Calculated properties

Sb-substituted C54-TiSi2(111) (Si-terminated, one Si → Sb, site depth 3.1 Å), axes a < b < c by rev-vdW-DF2 (remark: the clean surface is partly reconstructed) → signed vertical distance of Sb above the clean slab's top atoms -3.04 Å, off-site displacement of Sb 0.08 Å, minimum Sb–Ti interatomic distance 2.65 Å, minimum Sb–Si interatomic distance 2.67 Å, QTAIM charge of Sb -0.48 e, maximal displacement magnitude among host atoms 0.33 Å
Sb in place of one Pd atom in the top plane of the Pd(100) surface by rev-vdW-DF2 → signed vertical distance of Sb above the clean slab's top atoms 0.07 Å, off-site displacement of Sb 0.07 Å, minimum Sb–Pd interatomic distance 2.76 Å, QTAIM charge of Sb 0.61 e, maximal displacement magnitude among host atoms 0.04 Å
Sb in place of one Co atom 0.9 Å below the Co/Si-terminated CoSi(100) surface, Sb relaxes off the site by rev-vdW-DF2 → signed vertical distance of Sb above the clean slab's top atoms 1.31 Å, off-site displacement of Sb 2.18 Å, minimum Sb–Si interatomic distance 2.61 Å, minimum Sb–Co interatomic distance 2.73 Å, QTAIM charge of Sb 0.12 e, maximal displacement magnitude among host atoms 0.22 Å
Ir(100) with one top-layer Ir atom replaced by Sb by rev-vdW-DF2 (remark: the real surface reconstructs, unlike this one) → signed vertical distance of Sb above the clean slab's top atoms 0.57 Å, off-site displacement of Sb 0.57 Å, minimum Sb–Ir interatomic distance 2.82 Å, QTAIM charge of Sb 0.59 e, maximal displacement magnitude among host atoms 0.04 Å